First-principles data

Rh5Si3 (Pbam, no. 55) by r2SCAN, from the Fermi surface → ⟨ħω_p⟩ 2.79 eV